DFT results

CS$_{2}$O$_{3}$F$_{2}$ (P3$_{1}$21); r2SCAN+rVV10; net magnetic moment 0.00 μB/atom
YFe$_{4}$B (P6/mmm); DFT-r2SCAN; net magnetic moment 1.40 μB/atom
Ta$_{3}$W$_{2}$ (I4/mmm); DFT-r2SCAN; net magnetic moment 0.00 μB/atom
phosphorus pentafluoride (PF$_{5}$) (P6$_{3}$/mmc); rev-vdW-DF2; net magnetic moment 0.00 μB/atom